The reaction La* + F* + CF3COOH(g) → La(CF3COO)* + HF(g) at a top La atom (originally bonded to 9 F) on (0001)-oriented LaF3 surface (lateral cell area of 1.33 nm²) was studied in HSE06-D3(BJ)//r2SCAN+rVV10 (remark: not checked against measurements), where its ligand-uptake reaction energy equals -0.24 eV.

Within r2SCAN on HSE06 geometries, the scandium–titanium complex (Sc_Hf–Ti_Hf) in ordered Hf0.5Zr0.5O2 (Pc, monoclinic) (polar orthorhombic phase, Hf and Zr in alternate (001) planes, charge 0, spin 1/2, about C1 symmetry, nucleus: Sc with 7 O at 2.10 to 2.32 Å, part of the defect, 2.16 Å from the atom with the most spin) (remark: not checked against measurements; a lower, rearranged state exists; the sign means little, as η is near 1) is found to have a ⁴⁵Sc quadrupolar coupling constant CQ of -9.78 MHz.

An O atom (of a hydroxyl; neighbours Zn at 1.98 Å (which has 4 O), Zn at 2.22 Å (5 O), In at 2.28 Å (6 O); H at 0.990 Å; 0.99 Å from the defect) at interstitial H (charge -1; as a hydroxyl; nearest metals Zn at 2.1 Å, Zn at 2.4 Å, In at 2.7 Å, In at 2.8 Å and In at 2.9 Å) in amorphous In-Zn-O with In:Zn = 2:1 was studied in LAK on r2SCAN geometries (remark: such values missed their lab check; a learned potential made the glass; it may ionize in a larger cell; metals trap two of the electrons, and in HSE06 such forms are almost never as stable as charge +1), where its ¹⁷O quadrupole coupling C_Q (eQV_zz/h) equals -5.37 MHz and its EFG asymmetry parameter η equals 0.36.

a V_N–O complex near the interface of SiO2 with Si3N4 (1.8 angstroms inside the Si3N4 (amorphous) from interface 1) was studied in DFT (r2SCAN) (remark: one site in one model; shallow levels aren't counted), where its equilibrium trap charge state with EF at Ev of a-Si3N4 equals 1 e and its equilibrium charge state at EF = EC in a-Si3N4 equals -1 e.

Within PBEsol on rescaled r2SCAN geometries, interstitial N in V2AlC (P63/mmc) (most stable site, N next to 3 Al and 2 V, N taken from N2 gas) (remark: not checked against measurements) is found to have a solution energy without ZPE correction of -0.82 eV and an energy of solution corrected for zero-point vibrations using r2SCAN frequencies of -0.78 eV.

CH3OH* → CH2OH* + H* on Ir(111) with 2.5 nm⁻² of preadsorbed N,N'-dimethylacetamidinate (1.61 nm² cell, Me-amd: N,N'-dimethylacetamidinate) was studied in rev-vdW-DF2 (remark: this method missed its lab check on clean surfaces' barriers; it binds differently on the clean surface; the clean surface's cell may differ in width), where its ΔEa,app (covered − clean), with gas-phase reference states equals 0.10 eV.

Ca grain-boundary diffusion in fcc Rh along the Σ5 (210)[001] symmetric tilt boundary was studied in DFT-PBEsol (remark: the same calculation in r2SCAN missed its lab check), where its diffusion activation energy along [001], including any defect formation equals 3.02 eV and its diffusion activation energy along [1-20], including any defect formation equals 3.29 eV.

Within DFT (r2SCAN), an O atom (bonded to 3 Ga; 3.30 Å from the defect) at an O vacancy (charge 0; the missing O was bonded to 3 Ga; nearest metals Ga at 1.4 Å, Ga at 1.7 Å, Ga at 2.5 Å, Ga at 3.3 Å and Ga at 3.4 Å) in amorphous Ga2O3 (a-Ga2O3) (remark: not checked against measurements; a learned potential made the glass; with the core hole its sign may differ) is found to have an initial-state ΔBE(O 1s) vs. the O mean in the defect-free film of 0.18 eV and an O 1s BE shift (initial state only, same atom, defective minus pristine) of -0.13 eV.

Within CCSD(T) with measured sublimation enthalpies, the reaction Ni(acac)2(g) + 2 BH3(g) → Ni(s) + 2 BH2OC(CH3)(CHC(CH3)(O))(g) + H2(g) (acac: acetylacetonate) is found to have a ΔH_rxn(298 K) of -3.55 eV.

The boron–carbon complex (B_C–C_i) in cubic C (Fd-3m, cubic) (charge 0, spin 1/2, about Cs symmetry, nucleus: B with 5 C at 1.54 to 1.89 Å, part of the defect, 1.54 Å from the atom with the most spin) was studied in r2SCAN on HSE06 geometries (remark: in a test radical the isotropic part was over 25% off the all-electron value), where its isotropic hyperfine parameter a for ¹¹B equals -19.9 MHz and its axial part b of the boron-11 hyperfine tensor (where A∥ = a + 2b) equals 1.97 MHz.

A Ga atom (bonded to 6 O; 2.74 Å from the defect) at interstitial H (charge -1; as a hydroxyl; nearest metals Ga at 2.3 Å, In at 2.6 Å, In at 2.7 Å, Ga at 2.7 Å and Ga at 2.7 Å) in amorphous In-Ga-O with In:Ga = 1:1 was studied in HSE06 on r2SCAN geometries (remark: such values missed their lab check; a learned potential made the glass; metals trap two of the electrons, and in HSE06 such forms are almost never as stable as charge +1; includes a lasting rearrangement of the glass), where its ⁷¹Ga quadrupole coupling constant (C_Q) equals -19.6 MHz.

gaseous Hf(OMe) (name: methoxohafnium) was studied in binary-encounter-Bethe (BEB) theory on Hartree-Fock orbitals with an ωB97M-V threshold (remark: not checked against measurements; its ionization threshold is unsure), where its total electron ionization cross section at 8 eV equals 1.27 Å², its total electron ionization cross section at 10 eV equals 2.78 Å², its total electron ionization cross section at 12 eV equals 3.93 Å² and its total electron ionization cross section at 15 eV equals 5.43 Å².

Within DFT-PBEsol, a single Re adatom on Hf(0001) is found to have a closest Hf separation at the diffusion saddle point (lowest-barrier hop) of 2.49 Å, a zTS − z_top(clean) for the lowest-barrier hop of 1.71 Å and an absolute value of the Hirshfeld-projected spin moment on the adatom, easiest-hop TS of 0.00 μB.

Within r2SCAN on HSE06 geometries, S on O's site next to interstitial Cu in monoclinic HfO2 (P21/c) (charge +2, spin 1/2, on the O site with 3 Hf at a mean 2.08 Å, about C1 symmetry, nucleus: O with 1 Cu at 1.91 Å and 3 Hf at 2.16 to 2.20 Å, 1.91 Å from the atom with the most spin) is found to have a ¹⁷O NQCC of -3.55 MHz and an integrated spin magnetization in the atom's Voronoi volume of 0.120 electrons.

The reaction CuCl(CO)* + H* (on O) → Cu vacancy holding 1 H + CuCl(CO)(g) at a top Cu atom (originally bonded to 1 O) on bare Cu2O(111) (1.24 nm² cell) was studied in RPBE//r2SCAN+rVV10 (remark: not checked against measurements; a state may be metastable; its electronic state is in doubt), where its desorption energy (E_des) of the etch product equals 0.99 eV.

Within transition-state theory on r2SCAN+rVV10, a Bi adatom on Mg(0001) (remark: this method missed its lab check on barriers) is found to have an adatom hop rate per path along the easy diffusion direction at 25 °C of 4e+10 s⁻¹.

Mg_Al at the Σ5 (310)[001] STGB in L1₂ Al3Sc (energetically preferred site, 1.06 nm² of boundary area per solute atom) was studied in DFT (r2SCAN), where its shortest Mg-Al distance from the solute equals 2.77 Å, its shortest Mg-Sc distance from the solute equals 3.00 Å, its Bader charge of the Mg solute equals 1.45 e and its V_Voronoi of the Mg solute equals 18.9 Å³.

The reaction P(SiH3)3(g) + Cl* → P(SiH3)2* + SiH3Cl(g) (exchange with a surface group; the two bonds swap partners) at a surface Ge atom on Cl-terminated Ge(111) (1.25 nm² slab cell) was studied in RPBE//r2SCAN+rVV10 (remark: not checked against measurements), where its energy of adsorption before reaction, with negative values for bound states equals 0.18 eV, its E_rxn (separated products vs. separated reactants) equals 0.80 eV, its energy of the adsorbed products relative to the separated reactants, before desorption equals 0.95 eV and its desorption energy E_des (gaseous product) equals -0.15 eV.

Within r2SCAN+rVV10, the band of the symmetric Mo-Cl stretch of Cl bonded to Cu and Mo (one mode per cell) at the reacting site after the step MoOCl4 → MoOCl3* + Cl* on clean Cu(111) (lateral cell size 0.9 nm²) (remark: not checked against measurements; the product may have lower forms) is found to have an IR band intensity per simulation cell (electric field along the surface normal) of 1.8 km/mol.

Within DD-PBE0 on HSE06 geometries, the hafnium–magnesium complex (Hf_Al–Mg_Al) in θ-Al2O3 (C2/m, monoclinic) (charge -1, spin 1/2, on the Al site with 6 O at a mean 1.93 Å and the Al site with 6 O at a mean 1.93 Å, about C1 symmetry, nucleus: Mg with 6 O at 1.97 to 2.19 Å, part of the defect, 3.15 Å from the atom with the most spin) is found to have a ²⁵Mg quadrupolar coupling constant CQ of 6.41 MHz and an integrated spin magnetization in the atom's Voronoi volume of 0.000 electrons.

Within r2SCAN molecular dynamics, a recoiling N atom in Si3N4 (β-Si3N4 structure, on a threefold axis, bonded to 3 Si, 182-atom cell at 0 K, kicked about 3° off [10-10], 6° from pointing at a bonded neighbour, on a line that passes 0.2 Å from the Si atom 1.7 Å ahead, one trajectory after a recoil of 46.9 eV) is found to have an E_kin of the PKA at 26.35 fs of 1.81 eV, an E_kin of the PKA at 39.68 fs of 0.72 eV, an E_kin of the PKA at 59.2 fs of 0.29 eV, an E_kin of the PKA at 88.4 fs of 0.23 eV, an E_kin of the PKA at 129.92 fs of 0.12 eV and an E_kin of the PKA at 194.41 fs of 0.05 eV.

aqueous Ge-Si scission with NH2O⁻ as the etching species (GeH(SiH3)2-SiH3 cluster for SiGe) (3 additional explicit water molecules, 1 M etchant, direct pathway without adduct formation) was studied in ωB97M-V/C-PCM//B3LYP-D4 (remark: this method missed its lab check; no saddle was found, so a constrained structure stands in for it; in ωB97M-V/SMD it lies below a neighboring minimum, so is no barrier from that side), where its Gibbs energy at 25 °C of transition state 1 (Ge–O formation with Ge–Si scission) with respect to the infinitely separated reactants equals 106.8 kJ/mol.

Within r2SCAN+rVV10//rev-vdW-DF2, Cl transfer to the surface (AlCl3* → AlCl2* + Cl*) on the Al-terminated Al3Ta(110) slab with a preadsorbed F layer of 15.1 atoms nm⁻² (simulation cell of 1.4 nm² in the surface plane) (remark: the same calculation in rev-vdW-DF2 missed its lab check on clean surfaces' barriers; the surface itself rearranges; the layer rearranges into a lower form than its reference; it may split as it lands; counts from the reactant's rearranged layer; the search may have missed a lower arrangement of the layer; may include a further rebuilding of the surface) is found to have a forward activation barrier from the adsorbed reactant of 0.17 eV.

Within r2SCAN+rVV10, the band of the Hf-O stretch of OH bonded to Hf (mixed with the antisymmetric Hf-O stretch of O bonded to two Hf; one mode per cell) at the reacting site after the step Hf-O-H* + HfCl4 → Hf-O-HfCl3* + HCl (earlier: HfCl4 binds at O-H and loses Cl as HCl, then H2O replaces the grafted group's Cl with OH, releasing HCl (three times)) on (101) surface of α-cristobalite SiO2 with 4.9 Q³ silanols/nm² (lateral cell size 1.6 nm²) (remark: the product may have lower forms; less sure, as it couples to atoms that were held) is found to have a contribution of the assigned motion to the band of 54 %.

A Ga atom (bonded to 4 O at 1.87 to 1.94 Å) in amorphous Ga-Zn-O with Ga:Zn = 2:1 (sample 6, generated by quenching, no defect introduced) was studied in r2SCAN with semicore states (remark: such values missed their lab check; a learned potential made the glass), where its ⁷¹Ga quadrupole coupling constant (C_Q) equals 33.0 MHz.

Within B3LYP-D4/C-PCM, the fourth transition state in the aqueous cleavage of the Si-N bond of SiCl(OH)2-NHSiH3 (a cluster model of nitride with leftover Cl) by F⁻ with NH4⁺ (3 further explicit waters, etchant at 1 mol/L, its parts already together, associative path; at this point: Si-N breaks) is found to have a distance between the central Si and the leaving N of 2.446 Å and a magnitude of the imaginary vibrational frequency of 175 cm-1.

Within DD-PBE0 on HSE06 geometries, Ti on Zr's site next to interstitial O in monoclinic ZrO2 (P21/c) (charge +1, spin 1/2, about C1 symmetry, nucleus: O with 2 Zr at 2.06 to 2.08 Å and 1 Ti at 2.10 Å, 3.2 Å from the atom with the most spin) is found to have a ¹⁷O A_iso of -4.18 MHz, a ¹⁷O anisotropic HFCC A_aniso (A∥ = A_iso + 2A_aniso) of -3.00 MHz and an integrated spin magnetization in the atom's Voronoi volume of 0.017 electrons.

CH3CH2NCH2(ads) on Ni2Al3(10-11) with Al termination was studied in r2SCAN+rVV10//rev-vdW-DF2 (remark: the same calculation in rev-vdW-DF2 missed its lab check on binding energies), where its ΔG_ads (harmonic approximation, 200 °C, 10 Pa) equals -1.34 eV, its ΔG_ads (harmonic approximation, 300 °C, 10 Pa) equals -1.06 eV and its ΔG_ads (harmonic approximation, 400 °C, 10 Pa) equals -0.78 eV.

Within r2SCAN+rVV10, Zn and Hf co-doped wurtzite AlN (16.7% and 16.7% of cation sites, respectively) (Al32Zn8Hf8N48 SQS (one configuration), (0001) film strained biaxially by 0%, homogeneous +P to -P or reverse switching through the layered hexagonal structure) (remark: this method missed its lab check; real films switch at far lower fields) is found to have a forward intrinsic coercive field (maximum-slope estimate from the switching path) of 27.5 MV/cm and an intrinsic coercive field for backward switching, from the steepest slope of the energy path of 27.5 MV/cm.

Within ωB97X-D3(BJ), the gas-phase oxidative addition WCp2 + HI → WHCp2I is found to have an iodine–hydrogen distance across the broken bond in the product of 2.97 Å, an I-H Mayer BO (cleaved bond, product) of 0.00, a r(W–I) for the bond formed in the product of 2.77 Å, a Mayer bond order of the new W-I bond in the product of 0.82, a r(W–H) for the bond formed in the product of 1.69 Å and a Mayer bond order of the new W-H bond in the product of 0.88.

A Ga atom (bonded to 4 O; 3.08 Å from the defect) at an O vacancy holding two H (charge 0; as two H on metals; the missing O was bonded to 2 In and 2 Ga; nearest metals Ga at 2.2 Å, In at 2.3 Å, In at 2.4 Å, Ga at 2.5 Å and In at 3.4 Å) in amorphous In-Ga-Zn-O (In:Ga:Zn = 2:3:1) was studied in DFT (r2SCAN) (remark: not checked against measurements; a learned potential made the glass; with the core hole its sign may differ), where its initial-state ΔBE(Ga 1s) vs. the Ga mean in the defect-free film equals 0.26 eV and its Ga 1s BE shift (initial state only, same atom, defective minus pristine) equals 0.01 eV.

Within DFT-PBEsol, Pb_1 on clean InP(110) (remark: the same calculation in r2SCAN+rVV10 missed its lab check on metal adatoms) is found to have an adatom adsorption energy E_ads (gas-phase atom as zero, negative if bound) of -2.753 eV.